Computed values

Within r²SCAN, the 197Au Mössbauer spectrum of CuAgAu₂ (P4/mmm) is found to have an Au quadrupole splitting of 0.70 mm/s, a gold electric field gradient (Vzz) of 6.50 ×10²¹ V/m² and an asymmetry parameter η of the Au EFG tensor of 0.34. Within r²SCAN, the 193Ir Mössbauer spectrum of AgCoIrO₆ (P3̄1c) is found to have an Ir quadrupole splitting of -0.51 mm/s, an iridium electric field gradient (Vzz) of -2.93 ×10²¹ V/m² and an asymmetry parameter η of the Ir EFG tensor of 0.93. Within r²SCAN, the 193Ir Mössbauer spectrum of Cu₂IrGa (P4/mmm) is found to have an Ir quadrupole splitting of -2.81 mm/s, an iridium electric field gradient (Vzz) of -18.2 ×10²¹ V/m² and an asymmetry parameter η of the Ir EFG tensor of 0.00. The 197Au Mössbauer spectrum of Ti₄AuC₂Bi (P6̄m2) was studied in r²SCAN, where its Au quadrupole splitting equals -3.78 mm/s, its gold electric field gradient (Vzz) equals -35.6 ×10²¹ V/m² and its asymmetry parameter η of the Au EFG tensor equals 0.00. The 197Au Mössbauer spectrum of Zr4AuSnC2 (P-6m2) was studied in r²SCAN, where its Au quadrupole splitting equals -3.26 mm/s, its gold electric field gradient (Vzz) equals -30.8 ×10²¹ V/m² and its asymmetry parameter η of the Au EFG tensor equals 0.00. The 197Au Mössbauer spectrum of Nb₄AuZnC₂ (P6̄m2) was studied in r²SCAN, where its Au quadrupole splitting equals -4.03 mm/s, its gold electric field gradient (Vzz) equals -38.0 ×10²¹ V/m² and its asymmetry parameter η of the Au EFG tensor equals 0.00. Within r²SCAN, the 197Au Mössbauer spectrum of ZrPt₂Au (I4̄m2) is found to have an Au quadrupole splitting of -0.01 mm/s. Within r²SCAN, the 193Ir Mössbauer spectrum of Ca2MnIr2 (C2/c) is found to have an Ir quadrupole splitting of -3.28 mm/s and an iridium electric field gradient (Vzz) of -20.5 ×10²¹ V/m². Within r²SCAN, the 193Ir Mössbauer spectrum of Ti₆IrN₄ (Cmcm) is found to have an Ir quadrupole splitting of 3.70 mm/s, an iridium electric field gradient (Vzz) of 21.4 ×10²¹ V/m² and an asymmetry parameter η of the Ir EFG tensor of 0.89. The 197Au Mössbauer spectrum of Pd₃Cu₁₂Au (P4/mmm) was studied in r²SCAN, where its Au quadrupole splitting equals -0.13 mm/s. Within r²SCAN, the 193Ir Mössbauer spectrum of Ba₆IrAu₂ (Pnnm) is found to have an Ir quadrupole splitting of 0.33 mm/s, an iridium electric field gradient (Vzz) of 2.05 ×10²¹ V/m² and an asymmetry parameter η of the Ir EFG tensor of 0.50. Within r²SCAN, the 197Au Mössbauer spectrum of V₁₄MoAu (P4/mmm) is found to have an Au quadrupole splitting of 0.22 mm/s, a gold electric field gradient (Vzz) of 1.94 ×10²¹ V/m² and an asymmetry parameter η of the Au EFG tensor of 0.67.